With r2SCAN+rVV10, we obtain for a random alloy of Cd0.9Zn0.1SnAs2 [I-42d] an E_f of -0.2 eV/atom.
With r2SCAN meta-GGA, we obtain for neutral Va_Ca in Ca₄MgAu [F-43m, cubic] (at (0.31, 0, 0), Wyckoff 24f, μ_Ca at the Ca-rich limit) an E_f of 1.1 eV.
With HSE06 hybrid DFT, we obtain for Al on Si's site next to P on Si's site in Si2N2O [Cmc21] a pair binding energy (energy cost of separating the pair) for Al_Si× + P_Si• -> (Al_Si–P_Si)• of 0.49 eV, a pair binding energy (energy cost of separating the pair) for Al_Si′ + P_Si• -> (Al_Si–P_Si)× of 1.05 eV and a pair binding energy (energy cost of separating the pair) for Al_Si′ + P_Si′ -> (Al_Si–P_Si)′′ of -0.38 eV.
With r2SCAN meta-GGA, we obtain for the (001) face of tetrarooseveltite (BiAsO₄) (top layer 2 O, then BiAs) an E_surf of 0.6 J/m^2.
Calculations on CaNiGe (100) [P4/nmm, tetragonal] (top layer CaNiGe, then CaNiGe) with r2SCAN meta-GGA yield a work function φ of 3.3 eV.
Calculations on a random alloy of La0.65Y0.35NbO4 [C2/c] with r2SCAN meta-GGA yield an average La–O nearest-neighbor distance of 2.49 angstrom and an average Y–O nearest-neighbor distance of 2.39 angstrom.
Calculations on BiAlO₃ (11-20) [R3m, rhombohedral] (top layer O, then BiAlO, from the bulk band edges) with HSE06 hybrid DFT yield an electron affinity of 3.0 eV.
With r2SCAN meta-GGA, we obtain for a disordered solid solution of Ba₂LaRu₀.₂₅Bi₀.₇₅O₆ [P-1, triclinic] an average Ru–O nearest-neighbor distance of 1.98 angstrom and an average Bi–O nearest-neighbor distance of 2.11 angstrom.
Calculations on Ru on Sn's site in rutile SnO2 [P42/mnm] with r2SCAN with HSE06 band edges yield a zero-phonon line (ZPL) for hole capture at q = 0 of 1.69 eV, a lattice reorganization energy λ (h⁺ capture, initial q = 0) of 0.59 eV, an avg. phonon energy (h⁺ capture at q = 0) of 72 meV, a lower bound on the Huang–Rhys factor S for hole capture in charge state 0 of 8.1, a crossing-point barrier for nonradiative multiphonon hole capture by the center in charge state 0 of 0.52 eV and a luminescence band maximum for radiative capture of a hole by the defect with charge 0 of 1.10 eV.
Calculations on Ru₂TiSi (111) [Fm-3m, cubic] (top layer half a plane of Ti, then Ru, from the bulk band edges) with r2SCAN meta-GGA yield an electron affinity of 2.9 eV.
With r2SCAN with HSE06 band edges, we obtain for H vacancy in BaZn3V2O8(OH)2 [R-3m] (remark: further charges may be stable; By its imaginary polar vibration the perfect crystal would distort at 0 K, and these numbers are for the undistorted form) an unpaired-electron count n_unp at a net charge of 0 of 1 and an unpaired-electron count n_unp at a net charge of -1 of 0.00.
With r2SCAN meta-GGA, we obtain for LiCu₂Si (100) [Fm-3m, cubic] (top layer half a plane of Cu, then LiSi) an E_surf of 1.5 J/m^2.
Calculations on Va_H in C₈H₈O₂ [P2₁/c, monoclinic] (4e (0.39, 0.67, 0.68)) with HSE06 hybrid DFT yield a (+/0) defect level above the top of the valence band of 1.36 eV, a (+/0) defect level below the bottom of the conduction band of 2.33 eV, a (0/-) defect level above the top of the valence band of 2.03 eV and a (0/-) defect level below the bottom of the conduction band of 1.66 eV.
Calculations on Hᵢ in Sr₃P₄ [Fdd2, orthorhombic] (growth conditions giving the lowest defect formation energy) with r2SCAN+rVV10 with HSE06 band edges (remark: further charges may be stable) yield a formation energy with the Fermi level at midgap of 1.12 eV.
Calculations on TlNbOI₄ [C2, monoclinic] with r2SCAN+rVV10 yield a calculated band gap of the monolayer of 0.78 eV, a calculated E_g,dir (monolayer) of 1.08 eV and a calculated monolayer bandgap with SOC of 0.61 eV.
Calculations on a disordered solid solution of CdₓZn₁₋ₓS (x = 0.5) [P6₃mc, hexagonal] with r2SCAN+rVV10 yield a volume of 22 A^3/atom.
With r2SCAN meta-GGA, we obtain for MgNi₂O₄ (110) [I4₁/a, tetragonal] (top layer O, then Ni₂O₂, from the bulk band edges) an E_vac − E_VBM of 6.2 eV.
With r2SCAN meta-GGA, we obtain for a disordered solid solution of Ta₅Ge₁.₅Ga₁.₅ [I4/mcm, tetragonal] an E_mix of -7.7 meV per atom, a symmetric Margules parameter W of -0.083 eV per shared site, a calculated density of 14.05 g/cc and a relative volume of mixing ΔV_mix/V_Vegard of -0.1 %.
Calculations on a Va_Si-As_Si pair in zincblende SiGe (compositionally ordered alloy) with HSE06 hybrid DFT (remark: As_Si–v_Si(-1) can rearrange into a lower defect) yield a pair binding energy (energy cost of separating the pair) for As_Si• + Va_Si′′ -> (As_Si–Va_Si)′ of 0.77 eV.
With HSE06 hybrid DFT, we obtain for GeSiS₄ (101) [I-4, tetragonal] (top layer half a plane of S, then S and Si, from the bulk band edges) an electron affinity of 4.8 eV.
Calculations on Ta4GaC3 [P63/mmc] with r2SCAN meta-GGA yield a calculated bandgap of 0.0 eV.
Calculations on Ti (010) [Fmmm, orthorhombic] (top layer Ti, then Ti) with r2SCAN meta-GGA yield an on-site magnetic moment μ of the outermost Ti atoms of 0.91 Bohr magnetons.
Calculations on the (001) surface of Pd5Te [C2/m] (ending in half a plane of Te over Pd) with r2SCAN meta-GGA yield a work function φ of 4.8 eV.
With r2SCAN meta-GGA, we obtain for ZrMoGe (210) [Pnma, orthorhombic] (top layer Ge, then Zr) an azimuthally averaged tensile surface stress of 1.8 N/m.